Calculated properties

HSE06 hybrid DFT gives arsenic incorporated on the silicon sublattice (site 2 of 4) in ordered Sn0.2Si0.8 in C2/c (1 in every 24 substituted) a calculated widest gap near the Fermi level of 0.423 eV and a calculated gap between filled and empty levels of 0.000 eV.
HSE06 hybrid DFT predicts that a neutral vacant gold site in AuTi4C2Sb in P-6m2 (32-atom simulation cell) has a density of states within about 0.4 eV of the Fermi level of 0.453 states/eV per atom.
HSE06 hybrid DFT gives the (1 1 0) surface plane of AlWTaTi in P4mm (4.6 Å slab) (remark: doubtful) a work function of 4.94 eV.
HSE06+D3(BJ) gives a sheet of TaTe5 in Cmcm (2 layers) a calculated band gap of 0.00 eV.
HSE06 hybrid DFT predicts that PdLa in P21/m has a volume of 25.8 Å³/atom.
HSE06 hybrid DFT gives BaIn4Sb2 in C2/m a calculated band gap of 0.00 eV.
r2SCAN+SOC predicts that a neutral Mo vacancy (site 3 of 4) in TaMo15 in Pm-3m (32-atom cell) has a density of states within about 0.4 eV of the Fermi level of 0.573 states/eV per atom.
PBEsol+DMFT gives a (110) film of HfZr2Ag (about 9 Å thick, with Nb for the outermost Zr) a largest lasting moment of a d shell in the paramagnet of 0.653 μB, a largest instantaneous moment of a d shell of 1.954 μB and a mass enhancement of the quasiparticles of 1.271.
DFT (PBEsol) predicts that a neutral vacant gallium site (site 1 of 2) in ordered In0.5Ga0.5N in Amm2 (32-atom simulation cell) (remark: doubtful: the moment doesn't fit the electron count, so bands are partly filled on this k-mesh) has a calculated gap between filled and empty levels of 0.000 eV.
HSE06 hybrid DFT predicts that a two-dimensional crystal of ordered MoSe0.5Te1.5 in P2/m (layer count 1) has a calculated band gap of 1.58 eV.
HSE06 hybrid DFT gives the (100) surface of Sc2Mn2Ga2C in C2/m (4.3 Å film) a calculated band gap of 0.00 eV.
HSE06 hybrid DFT gives the (1 0 1) surface plane of Nb5Te4 in I4/m (3.4 Å slab) a calculated band gap of 0.00 eV.
rev-vdW-DF2 gives ordered SnSi0.5Ge0.5Te3 in P31m a calculated band gap of 0.00 eV.
r2SCAN meta-GGA gives the (1 0 0) surface plane of PtTa5 in C2/m (9.6 Å slab) (remark: doubtful: the cells may differ in a second way, such as a distortion that only some of them made, so their differences needn't come from the stated change) a density of states within about 0.2 eV of the Fermi level of 1.075 states/eV per atom.
DFT (PBEsol) predicts that a neutral vacant arsenic site (site 2 of 2) in ordered GaAs0.4Sb0.6 in Cm (30-atom supercell, referenced to the pure elements) (remark: doubtful) has a defect formation energy of 2.73 eV.
HSE06 hybrid DFT predicts that iron incorporated on the manganese sublattice in AlGaMn in Amm2 (1 in every 12 substituted) has a density of states within about 0.4 eV of the Fermi level of 0.340 states/eV per atom, a spin polarisation near the Fermi level of -13.63 %, a net spin moment of the cell of 38.53 μB and a largest spin moment on one atom of 3.796 μB.